According to r2SCAN+rVV10 shifted to the HSE06 gap, GdPoCl in P4/nmm has a long-wavelength refractive index of 3.14, a high-frequency dielectric constant ε_∞ of 9.86, an index of refraction at 589 nm of 3.44, a Δn(λ → ∞) of 0.270, a Δn(589 nm) of 0.289 and a lowest photon energy with direct absorption coefficient α_dir ≥ 1 μm⁻¹ of 1.24 eV.